[LAK on r2SCAN geometries] amorphous In-Ga-Zn oxide (In:Ga:Zn = 2:1:2), Zn atom (bonded to 4 O; 2.87 Å from the defect) at interstitial H (charge +1; as a hydroxyl; nearest metals Zn at 2.4 Å, In at 2.7 Å, In at 2.7 Å, In at 2.8 Å and Zn at 2.9 Å) (remark: such values missed their lab check; a learned potential made the glass): quadrupole coupling C_Q of ⁶⁷Zn = -26.5 MHz
[r2SCAN meta-GGA] O vacancy with added N near the amorphous SiO2/amorphous InGaZnO4 interface (model 2), in the amorphous InGaZnO4, 2.3 Å away from interface 1 (remark: one site in one model; shallow levels aren't counted; the defect moves or rebonds away from this site; includes a wider rearrangement of the stack; a more oxidized form may be more stable): stable charge with the Fermi level at the VBM of amorphous InGaZnO4 = 5 e
[LAK on r2SCAN geometries] a-InGaZnO (In:Ga:Zn = 1:1:4), Zn atom (neighbours O at 1.93, 1.95, 1.96 and 2.04 Å; nearest metal Zn at 2.82 Å; 4.26 Å from the defect) at an O vacancy (charge +1; the missing O was bonded to 4 Zn; nearest metals Zn at 1.8 Å, Zn at 2.1 Å, Zn at 3.1 Å, Zn at 3.2 Å and In at 3.4 Å) (remark: not checked against measurements; a learned potential made the glass; it may ionize in a larger cell; the isotropic part lacks core polarization; this form is never the stable one in HSE06): isotropic ⁶⁷Zn hyperfine coupling = 7.2 MHz, principal ⁶⁷Zn hyperfine value (smallest in size) = 6.6 MHz, principal ⁶⁷Zn hyperfine value (middle in size) = 7.0 MHz, principal ⁶⁷Zn hyperfine value (largest in size) = 7.9 MHz
[r2SCAN+rVV10] bare Ta(110), band of the bend of CH bonded to two C and Ru (mixed with the C-C stretch of CH bonded to two C and Ru; the 4th highest in wavenumber of 6 such; 2 modes per cell) at the reacting site after the step RuCp2 → Ru(C5H5)* + C5H5*, 1.2 nm² cell (remark: not checked against measurements; the product may have lower forms): infrared intensity (per cell, field normal to the surface) = 0.3 km/mol
[ωB97M-V/C-PCM//B3LYP-D4] H2O2 + AlCl2(NH2)(H2O) reaction yielding AlCl2(ONH2)(H2O) + H2O in water, purely implicit solvation in pure water, undissociated molecules at 1 M (remark: checked against only a few measurements): Gibbs energy of reaction at 25 °C = -97.3 kJ/mol
[LAK on r2SCAN geometries] a-InZnO (In:Zn = 2:1), In atom (bonded to 6 O; to 5 O without the defect; 2.70 Å from the defect) at interstitial H (charge +1; as a hydroxyl; nearest metals Zn at 2.3 Å, In at 2.6 Å, In at 2.7 Å, In at 2.7 Å and In at 2.8 Å) (remark: such values missed their lab check, which had only other elements; a learned potential made the glass; the structure isn't a minimum in HSE06): quadrupole coupling C_Q of ¹¹⁵In = 240 MHz
[r2SCAN meta-GGA] molybdenite (molybdenum(IV) sulfide) (P6_3/mmc), (N_S + C_S) complex, 2H polytype, at the measured lattice, charge -1, C3v symmetry, local vibrational mode: the highest of 4, 2-fold degenerate: isotope shift of the harmonic wavenumber (¹³C in place of ¹²C at the defect's C) = -25.8 cm-1
[r2SCAN+rVV10] single-layer SnS-type SnGeTe2 with upper Ge/Te and lower Sn/Te atoms, structure relaxed starting from a polar configuration (remark: not checked against measurements): effective charge of a metal atom over its polar displacement = 6.0 e
[binary-encounter-Bethe (BEB) theory on Hartree-Fock orbitals with an ωB97M-V threshold] gaseous SiMeCl2, name: dichloro(methyl)silicon (remark: this method missed its lab check): peak total electron-impact ionization cross section = 12.0 Å²
[ωB97M-V/C-PCM//B3LYP-D4] Si–O bond cleavage in SiH2(GeH3)-OH (a cluster model of SiGe) by HF together with H3O⁺ in aqueous solution, 1 M pre-complexed etchant, +3 explicit H2O, associative route (remark: this method missed its lab check; the change with temperature is unreliable): log10 of the Eyring rate per bond in s⁻¹ (80 °C, 1 mol/L of preassociated etchant) = 3.5
[LAK with a full core hole on r2SCAN geometries] a-InGaZnO4 (cooling rate 270 K/ps), O atom (neighbours In at 2.05 Å (which has 5 O), In at 2.08 Å (6 O), In at 2.12 Å (6 O); 3.73 Å from the defect) at an O vacancy (charge 0; the missing O was bonded to 2 In and 1 Ga; nearest metals Ga at 1.1 Å, In at 2.0 Å, In at 3.0 Å, Zn at 3.2 Å and In at 3.6 Å), 1 eV broadening, energies calibrated against the measured ZnO peak (remark: such values missed their lab check; a learned potential made the glass; includes a lasting rearrangement of the glass): onset of the O K-edge absorption (where the cross-section reaches 0.25 Mb) = 530.98 eV, centroid of the O K-edge absorption (over 528 to 548 eV) = 538.44 eV, peak energy of the O K-edge absorption (1st of 4 peaks) = 532.5 eV, peak energy of the O K-edge absorption (2nd of 4 peaks) = 538.2 eV, peak energy of the O K-edge absorption (3rd of 4 peaks) = 539.9 eV, peak energy of the O K-edge absorption (4th of 4 peaks) = 545.4 eV
[PBEsol on rescaled r2SCAN geometries] orthorhombic titanium disilicide (Fddd), isolated 1.07 nm thick (001) slab, cell axes a, b, c in order of increasing length, atomic layers: 5, adsorbate: ordered atomic Cl on the top side, areal density: 5.1 atoms/nm² (remark: this method missed its lab check on elements' work functions): work function (mean of the top and bottom faces) = 4.62 eV